{"compound": "CuAuF5", "space_group": "P-1", "system": "(011) surface, ending in F over F and CuAuF", "method": "r²SCAN", "empty surface states below conduction bottom [eV]": 0.14, "tensile surface stress averaged over directions [N/m]": 0.8}
{"compound": "InS", "space_group": "I4/mmm", "system": "vacancy on the S sublattice (V_S)", "method": "r2SCAN with HSE06 band edges", "transition level above valence band (+2/+1) [eV]": 0.62, "transition level below conduction band (+2/+1) [eV]": 0.00, "transition level above valence band (+1/0) [eV]": 0.62, "transition level below conduction band (+1/0) [eV]": 0.00}
{"compound": "As2Se3", "space_group": "C2/m", "system": "Br at the Se position (Br_Se), Wyckoff position 4i (0.47, 0, 0.71), at the chemical potential limit that most favours the defect", "method": "r2SCAN+rVV10 with HSE06 band edges", "formation energy with Fermi level in mid gap [eV]": 0.72}
{"compound": "Hf2NiRuSb2(101) surface", "space_group": "I-42d", "system": "terminated by a half layer of HfSb, with Ru, HfSb and Ni beneath", "method": "r²SCAN", "surface energy [J/m²]": 1.95}
{"compound": "chalcopyrite ZnGeP2", "system": "vacancy on the Ge sublattice (V_Ge)", "method": "r2SCAN with HSE06 band edges", "remark": "further charges may be stable", "unpaired electrons (charge +2)": 0.00, "unpaired electrons (charge +1)": 1, "unpaired electrons (charge 0)": 0.00, "unpaired electrons (charge -3)": 1, "unpaired electrons (charge -4)": 0.00}
{"compound": "2H-WSe2", "space_group": "P6_3/mmc", "system": "interstitial C atom (C_i)", "method": "r2SCAN+rVV10 with HSE06 band edges", "transition level above valence band (0/-1) [eV]": 0.74, "transition level below conduction band (0/-1) [eV]": 0.76, "transition level above valence band (-1/-2) [eV]": 1.10, "transition level below conduction band (-1/-2) [eV]": 0.40}
{"compound": "α-quartz SiO2", "space_group": "P3221", "system": "C on O's site next to interstitial Li", "method": "r²SCAN", "transition level above valence band (0/-1) [eV]": 3.53}
{"compound": "orthorhombic GeS", "space_group": "Pnma", "system": "Li on Ge's site, in the growth that favours it most", "method": "r2SCAN+rVV10 with HSE06 band edges", "formation energy with Fermi level in mid gap [eV]": 0.21}
{"compound": "BiSn3Se6", "space_group": "P2_1/m", "method": "r2SCAN+rVV10", "layer thickness between outermost nuclei [Å]": 11.32, "layer spacing in the crystal [Å]": 10.11, "shortest contact between layers [Å]": 3.35}
{"compound": "YAM (Y4Al2O9)", "system": "vacancy on the O sublattice (V_O), 4e site at (0.08, 0.51, 0.39), most favorable growth conditions for the defect", "method": "r2SCAN with HSE06 band edges", "remark": "further charges may be stable", "formation energy with Fermi level at valence band top (charge +2) [eV]": -6.56, "formation energy with Fermi level at valence band top (charge +1) [eV]": -3.03, "formation energy with Fermi level at valence band top (charge 0) [eV]": 1.56}
{"compound": "Au3ScO6", "space_group": "P-1", "system": "Cl on O's site, site 2i at 0.24 0.69 0.15, in equilibrium with the phases into which the crystal would decompose", "method": "r2SCAN with HSE06 band edges", "formation energy with Fermi level at valence band top (charge +1) [eV]": 1.30, "formation energy with Fermi level at valence band top (charge 0) [eV]": 3.02, "formation energy with Fermi level at valence band top (charge -1) [eV]": 5.27}
{"compound": "Ca3Cu2O4I2", "space_group": "I4/mmm", "method": "HSE06", "theoretical layer band gap [eV]": 2.15}
{"compound": "Be2Ge2AsP3", "space_group": "C2", "system": "As vacancy", "method": "r2SCAN with HSE06 band edges", "zero phonon line (hole capture at charge -1) [eV]": 0.91, "relaxation energy (hole capture at charge -1) [eV]": 0.19, "mean phonon energy (hole capture at charge -1) [meV]": 31, "lower bound on the Huang Rhys factor (hole capture at charge -1)": 6.0, "classical barrier to nonradiative capture (hole capture at charge -1) [eV]": 0.69, "emission peak if radiative (hole capture at charge -1) [eV]": 0.72}
{"compound": "Ti3GeN(010) surface", "space_group": "Cmcm", "system": "Ge-terminated, with 2 Ti beneath", "method": "r²SCAN", "outer atoms move out from slab middle (Ge) [Å]": -0.07}
{"compound": "InTiVF6(001) surface", "space_group": "C2/c", "system": "terminated by a half layer of In, with 3 F beneath, from the bulk band edges", "method": "r2SCAN+U", "electron affinity [eV]": 2.73}
{"compound": "Mo0.25W0.75Se2", "space_group": "P63/mmc", "system": "random alloy", "method": "HSE06", "theoretical band gap with spin-orbit coupling [eV]": 1.42, "theoretical least direct gap [eV]": 1.89, "theoretical gap bowing [eV]": 0.02}
{"compound": "SrCa5S6", "space_group": "C2/m", "system": "La at the Ca position (La_Ca), Wyckoff position 4g (0, 0.33, 0), chemical potential limit giving the lowest defect formation energy", "method": "r2SCAN with HSE06 band edges", "remark": "further charges may be stable", "formation energy with Fermi level at valence band top (charge +1) [eV]": -2.58, "formation energy with Fermi level at valence band top (charge 0) [eV]": 0.80}
{"compound": "W3Te2Se4", "space_group": "P-6m2", "system": "interstitial Te, in the growth that favours it most", "method": "r2SCAN+rVV10 with HSE06 band edges", "remark": "further charges may be stable", "formation energy with Fermi level at valence band top (charge 0) [eV]": 1.65, "formation energy with Fermi level at valence band top (charge -2) [eV]": 4.46}
{"compound": "MgCd4S5", "space_group": "R3m", "system": "Mn on Mg's site", "method": "r2SCAN+rVV10 with HSE06 band edges", "remark": "Its formation energy is below zero at every Fermi level, so either the crystal takes up this defect in bulk, or a competing phase that would limit it isn't listed", "unpaired electrons (charge 0)": 5}
{"compound": "tilasite (CaMg(AsO4)F)", "system": "interstitial H atom (H_i)", "method": "r2SCAN with HSE06 band edges", "emission width at 300 K (hole capture at charge -1) [eV]": 0.81}
{"compound": "ScSbS3", "space_group": "P2_1/m", "method": "r2SCAN+rVV10", "exfoliation energy [meV/Å²]": 16.2, "exfoliation energy [meV/atom]": 41, "exfoliation energy from a better stacking [meV/Å²]": 16.4}
{"compound": "Bi6SeO12", "space_group": "R-3", "system": "vanadium at the Bi position", "method": "HSE06", "remark": "further charges may be stable", "transition level above valence band (+2/0) [eV]": 0.72, "transition level below conduction band (+2/0) [eV]": 2.31}
{"compound": "CrCl2(100) surface", "space_group": "Pnnm", "system": "Cl-terminated, with Cr beneath", "method": "r2SCAN+U", "outer atoms move out from slab middle (Cl) [Å]": -0.02}
{"compound": "Sr4Sn3O10(001) surface", "space_group": "I4/mmm", "system": "O-terminated, with Sr beneath", "method": "r²SCAN", "surface energy [J/m²]": 0.86}